Calculations on Ta2Nb2TiN5 (P3m1, no. 156) (on the lattice of TiNb2Mo2N5) with r2SCAN yield a resistivity from phonons at 300 K (in the basal plane) of 30.18 μΩ cm, a resistivity from phonons at 300 K (along c) of 158.6 μΩ cm, an electron-phonon coupling constant λ of 0.356 and an electrons' mean free path at 300 K of 12.38 nm. With r2SCAN, we obtain for CaMgSi2Al (I-4m2, no. 119) (on the lattice of CaMgGa2Al) a resistivity from phonons at 300 K (in the basal plane) of 61.34 μΩ cm, a resistivity from phonons at 300 K (along c) of 21.05 μΩ cm, an electron-phonon coupling constant λ of 0.739 and an electrons' mean free path at 300 K of 4.684 nm. With r2SCAN, we obtain for Cu2NiIr (P4mm, no. 99) a resistivity from phonons at 300 K (in the basal plane) of 15.89 μΩ cm, a resistivity from phonons at 300 K (along c) of 27.60 μΩ cm, an electron-phonon coupling constant λ of 0.380 and an electrons' mean free path at 300 K of 5.208 nm. Calculations on Ir3Nb (P63/mmc, no. 194) with PBEsol yield a resistivity from phonons at 300 K (in the basal plane) of 9.469 μΩ cm, a resistivity from phonons at 300 K (along c) of 6.729 μΩ cm, an electron-phonon coupling constant λ of 0.215 and an electrons' mean free path at 300 K of 17.90 nm. Calculations on Ga4Cu2Sc (R-3m, no. 166) (on the lattice of ScIr2Ga4) with PBEsol yield a resistivity from phonons at 300 K (in the basal plane) of 21.45 μΩ cm, a resistivity from phonons at 300 K (along c) of 26.30 μΩ cm, an electron-phonon coupling constant λ of 0.510 and an electrons' mean free path at 300 K of 6.228 nm. Calculations on NbV2RuN4 (P3m1) with PBEsol (remark: doubtful) yield a resistivity from phonons at 300 K (in the basal plane) of 101.7 μΩ cm, a resistivity from phonons at 300 K (along c) of 399.0 μΩ cm, an electron-phonon coupling constant λ of 1.425 and an electrons' mean free path at 300 K of 1.104 nm. With r2SCAN, we obtain for C15 Co2Zr (Fd-3m, no. 227) (+1.6% uniaxial strain along [001]) a resistivity from phonons at 300 K (in the basal plane) of 48.13 μΩ cm, a resistivity from phonons at 300 K (along c) of 46.61 μΩ cm, an electron-phonon coupling constant λ of 0.574 and an electrons' mean free path at 300 K of 1.976 nm. With r2SCAN, we obtain for ZrMgSb (P4/nmm, no. 129) a resistivity from phonons at 300 K (in the basal plane) of 10.10 μΩ cm, a resistivity from phonons at 300 K (along c) of 263.8 μΩ cm, an electron-phonon coupling constant λ of 0.100 and an electrons' mean free path at 300 K of 22.76 nm. With r2SCAN, we obtain for Ni2YP2 (P-3m1, no. 164) a resistivity from phonons at 300 K (in the basal plane) of 17.40 μΩ cm, a resistivity from phonons at 300 K (along c) of 22.16 μΩ cm, an electron-phonon coupling constant λ of 0.346 and an electrons' mean free path at 300 K of 6.869 nm. With PBEsol, we obtain for ZrSe (P63/mmc) a resistivity from phonons at 300 K (in the basal plane) of 28.76 μΩ cm, a resistivity from phonons at 300 K (along c) of 26.06 μΩ cm and an electrons' mean free path at 300 K of 10.08 nm. Calculations on PtAu2 (I4/mmm) with r2SCAN yield a resistivity from phonons at 300 K (in the basal plane) of 3.506 μΩ cm, a resistivity from phonons at 300 K (along c) of 3.634 μΩ cm, an electron-phonon coupling constant λ of 0.188 and an electrons' mean free path at 300 K of 27.92 nm. With r2SCAN, we obtain for Al3Ir2Y (P6/mmm, no. 191) a resistivity from phonons at 300 K (in the basal plane) of 42.05 μΩ cm, a resistivity from phonons at 300 K (along c) of 11.09 μΩ cm, an electron-phonon coupling constant λ of 0.677 and an electrons' mean free path at 300 K of 7.049 nm. Calculations on In2Cu2IrPdZr2 (P-4m2, no. 115) with r2SCAN yield a resistivity from phonons at 300 K (in the basal plane) of 63.78 μΩ cm, a resistivity from phonons at 300 K (along c) of 63.19 μΩ cm, an electron-phonon coupling constant λ of 0.661 and an electrons' mean free path at 300 K of 2.781 nm. With PBEsol, we obtain for MoZr2 (P-3m1, no. 164) (on the lattice of Ta2Mo) (remark: doubtful) a resistivity from phonons at 300 K (in the basal plane) of 66.33 μΩ cm, a resistivity from phonons at 300 K (along c) of 62.39 μΩ cm, an electron-phonon coupling constant λ of 2.148 and an electrons' mean free path at 300 K of 1.194 nm. With PBEsol, we obtain for Ga2Mg (R32, no. 155) a resistivity from phonons at 300 K (in the basal plane) of 13.28 μΩ cm, a resistivity from phonons at 300 K (along c) of 12.27 μΩ cm, an electron-phonon coupling constant λ of 1.068 and an electrons' mean free path at 300 K of 6.023 nm. With r2SCAN, we obtain for Pd2SrGeP (I4mm, no. 107) a resistivity from phonons at 300 K (in the basal plane) of 39.52 μΩ cm, a resistivity from phonons at 300 K (along c) of 17.29 μΩ cm, an electron-phonon coupling constant λ of 0.505 and an electrons' mean free path at 300 K of 5.540 nm. Calculations on ZnSiAs2 (R3m, no. 160) with PBEsol (remark: doubtful) yield a resistivity from phonons at 300 K (in the basal plane) of 60.78 μΩ cm, a resistivity from phonons at 300 K (along c) of 158.2 μΩ cm, an electron-phonon coupling constant λ of 0.236 and an electrons' mean free path at 300 K of 9.276 nm. Calculations on Ag2LaSi2 (I4/mmm, no. 139) with PBEsol yield a resistivity from phonons at 300 K (in the basal plane) of 13.22 μΩ cm, a resistivity from phonons at 300 K (along c) of 13.13 μΩ cm, an electron-phonon coupling constant λ of 0.225 and an electrons' mean free path at 300 K of 15.35 nm. Calculations on In2Zr4BO (P-3m1, no. 164) with r2SCAN yield a resistivity from phonons at 300 K (in the basal plane) of 52.18 μΩ cm, a resistivity from phonons at 300 K (along c) of 191.8 μΩ cm, an electron-phonon coupling constant λ of 1.057 and an electrons' mean free path at 300 K of 3.720 nm. With r2SCAN, we obtain for V6CN2 (P312, no. 149) a resistivity from phonons at 300 K (in the basal plane) of 33.61 μΩ cm, a resistivity from phonons at 300 K (along c) of 22.87 μΩ cm, an electron-phonon coupling constant λ of 0.363 and an electrons' mean free path at 300 K of 4.702 nm. With r2SCAN, we obtain for SrHfPd2Al (I-4m2) (remark: doubtful) a resistivity from phonons at 300 K (in the basal plane) of 57.82 μΩ cm, a resistivity from phonons at 300 K (along c) of 96.58 μΩ cm, an electron-phonon coupling constant λ of 0.774 and an electrons' mean free path at 300 K of 2.413 nm. With PBEsol, we obtain for ScLiGa2 (R-3m) (on the lattice of ScCuGa2) a resistivity from phonons at 300 K (in the basal plane) of 23.77 μΩ cm, a resistivity from phonons at 300 K (along c) of 22.72 μΩ cm, an electron-phonon coupling constant λ of 0.372 and an electrons' mean free path at 300 K of 6.951 nm. Calculations on HfTiCu4In2 (P4/mmm) with r2SCAN yield a resistivity from phonons at 300 K (in the basal plane) of 17.61 μΩ cm, a resistivity from phonons at 300 K (along c) of 16.47 μΩ cm, an electron-phonon coupling constant λ of 0.291 and an electrons' mean free path at 300 K of 7.754 nm. With r2SCAN, we obtain for VTi2B2 (P4/mbm, no. 127) a resistivity from phonons at 300 K (in the basal plane) of 30.12 μΩ cm, a resistivity from phonons at 300 K (along c) of 19.73 μΩ cm, an electron-phonon coupling constant λ of 0.505 and an electrons' mean free path at 300 K of 3.471 nm. With r2SCAN, we obtain for PtCaSiGe2 (I4mm, no. 107) a resistivity from phonons at 300 K (in the basal plane) of 21.08 μΩ cm, a resistivity from phonons at 300 K (along c) of 26.35 μΩ cm, an electron-phonon coupling constant λ of 0.533 and an electrons' mean free path at 300 K of 7.742 nm. With PBEsol, we obtain for Cu3La (R-3m, no. 166) (on the lattice of SrCu3) a resistivity from phonons at 300 K (in the basal plane) of 31.33 μΩ cm, a resistivity from phonons at 300 K (along c) of 68.16 μΩ cm, an electron-phonon coupling constant λ of 0.669 and an electrons' mean free path at 300 K of 3.318 nm. With r2SCAN, we obtain for Pd3Mg2Sb (P-3m1, no. 164) a resistivity from phonons at 300 K (in the basal plane) of 17.79 μΩ cm, a resistivity from phonons at 300 K (along c) of 16.81 μΩ cm, an electron-phonon coupling constant λ of 0.481 and an electrons' mean free path at 300 K of 7.688 nm. With r2SCAN, we obtain for GaZn2Rh4Ti (P4/mmm, no. 123) a resistivity from phonons at 300 K (in the basal plane) of 8.049 μΩ cm, a resistivity from phonons at 300 K (along c) of 6.713 μΩ cm, an electron-phonon coupling constant λ of 0.094 and an electrons' mean free path at 300 K of 31.83 nm. With PBEsol, we obtain for Ta2Co (I4/mcm) a resistivity from phonons at 300 K (in the basal plane) of 38.45 μΩ cm, a resistivity from phonons at 300 K (along c) of 38.77 μΩ cm, an electron-phonon coupling constant λ of 0.442 and an electrons' mean free path at 300 K of 3.485 nm. Calculations on CaAuSi (P4/nmm) with r2SCAN yield a resistivity from phonons at 300 K (in the basal plane) of 46.63 μΩ cm, a resistivity from phonons at 300 K (along c) of 111.9 μΩ cm, an electron-phonon coupling constant λ of 0.684 and an electrons' mean free path at 300 K of 3.243 nm. With r2SCAN, we obtain for Rh2RuTi (P4/mmm, no. 123) (on the lattice of TiRuNi2) a resistivity from phonons at 300 K (in the basal plane) of 12.74 μΩ cm, a resistivity from phonons at 300 K (along c) of 11.04 μΩ cm, an electron-phonon coupling constant λ of 0.661 and an electrons' mean free path at 300 K of 5.749 nm. With r2SCAN, we obtain for Ag2LaSrSb2 (P-3m1, no. 164) a resistivity from phonons at 300 K (in the basal plane) of 64.80 μΩ cm, a resistivity from phonons at 300 K (along c) of 300.2 μΩ cm, an electron-phonon coupling constant λ of 0.460 and an electrons' mean free path at 300 K of 3.814 nm.